Calculated properties

When H_i in a melt-quenched a-InGaZnO4 model, dT/dt = -3 K/ps during the quench (charge -1, hydroxyl O bonded to Ga at 1.94 and 2.07 Å and Zn at 2.50 Å, next O at 1.93 Å from H) is calculated with r²SCAN (remark: a learned potential made the glass; this method's wavenumbers just missed their lab check), the harmonic vibrational frequency of the O-H stretch is 3556 cm⁻¹, the O-H bond length is 0.972 Å and the Bader net charge on hydrogen is 0.58 e.